Within r2SCAN+rVV10 with HSE06 band edges, cubic BAs(111)B with an orthorhombic YGe3(001) overlayer (remark: this method failed a lab check: a barrier's change between two metals on one substrate) is found to have an electron barrier of 1.57 eV and a hole barrier of 0.183 eV.
tetragonal SnO2(100) with a monoclinic TaS3(10-1) overlayer was studied in r2SCAN+rVV10 with HSE06 band edges (remark: this method failed a lab check: a barrier's change between two metals on one substrate), where its electron barrier equals -0.259 eV and its hole barrier equals 3.11 eV.
cubic SrS(100) with a tetragonal MoB(001) overlayer was studied in r2SCAN+rVV10 with HSE06 band edges (remark: this method failed a lab check: a barrier's change between two metals on one substrate), where its electron barrier equals 1.10 eV and its hole barrier equals 2.31 eV.
hexagonal GaN(10-10) with a cubic HfN(100) overlayer was studied in r2SCAN+rVV10 with HSE06 band edges (remark: this method failed a lab check: a barrier's change between two metals on one substrate), where its electron barrier equals 1.39 eV and its hole barrier equals 1.81 eV.
Experimentally, Pt on HfO2 has a Schottky barrier for electrons of 3.3 eV (film, from band gap minus valence band offset, XPS). Pt(111) deposited on baddeleyite-structured HfO2(001) was studied in r2SCAN+rVV10 with HSE06 band edges, where its electron barrier equals 2.38 eV.
Within r2SCAN+rVV10 with HSE06 band edges, tetragonal ZrO2(100) with a monoclinic Ni3Sn4(001) overlayer (remark: this method failed a lab check: a barrier's change between two metals on one substrate) is found to have an electron barrier of 1.75 eV and a hole barrier of 3.94 eV.
cubic BeTe(110) with a tetragonal RuO2(100) overlayer was studied in r2SCAN+rVV10 with HSE06 band edges (remark: this method failed a lab check: a barrier's change between two metals on one substrate), where its electron barrier equals 1.80 eV and its hole barrier equals 0.582 eV.
Y on In2AsP(001) was studied in r2SCAN with HSE06 band edges (remark: this method failed a lab check: a barrier's change between two contacts on one III–V crystal; this method failed a lab check: a barrier's change between two nitrides or other such compounds on Si or Ge), where its electron barrier equals -0.412 eV and its hole barrier equals 1.16 eV.
V on ZnS(001) was studied in r2SCAN with HSE06 band edges (remark: this method failed a lab check: a barrier's change between two contacts on one III–V crystal; this method failed a lab check: a barrier's change between two nitrides or other such compounds on Si or Ge), where its electron barrier equals 1.17 eV and its hole barrier equals 2.19 eV.
Within r2SCAN+rVV10 with HSE06 band edges, cubic ZnS(111)A with a hexagonal Co(0001) overlayer (remark: this method failed a lab check: a barrier's change between two metals on one substrate) is found to have an electron barrier of 2.03 eV and a hole barrier of 1.37 eV.
Within r2SCAN+rVV10 with HSE06 band edges, cubic SrTiO3(110) with a cubic Co2FeAl(110) overlayer (remark: this method failed a lab check: a barrier's change between two metals on one substrate) is found to have an electron barrier of 0.197 eV and a hole barrier of 3.14 eV.
cubic Li2S(111) with a hexagonal Ru(0001) overlayer was studied in r2SCAN+rVV10 with HSE06 band edges (remark: this method failed a lab check: a barrier's change between two metals on one substrate), where its electron barrier equals 1.50 eV and its hole barrier equals 2.83 eV.